{"formula": "Hg2Cd2TeSe3", "sg": "C2", "xc": "r2SCAN+rVV10", "theoretical density [g/cm3]": 6.83, "decomposition energy ΔEd (compound minus competing phases) [meV/atom]": 35, "atomisation energy per atom [eV per atom]": 2.28}
{"formula": "VAlO4", "sg": "Cmcm, no. 63", "xc": "r2SCAN+U", "theoretical density [g/cm3]": 3.65, "decomposition energy ΔEd (compound minus competing phases) [meV/atom]": 21}
{"formula": "Ca2Sr2Ba2H7Cl4F", "sg": "Pccm, no. 49", "xc": "r2SCAN meta-GGA", "theoretical density [g/cm3]": 3.41, "decomposition energy ΔEd (compound minus competing phases) [meV/atom]": 38, "atomisation energy per atom [eV per atom]": 3.61}
{"formula": "B14As3P11", "sg": "P3m1", "xc": "r2SCAN+rVV10", "theoretical density [g/cm3]": 3.53, "decomposition energy ΔEd (compound minus competing phases) [meV/atom]": 32, "atomisation energy per atom [eV per atom]": 5.26}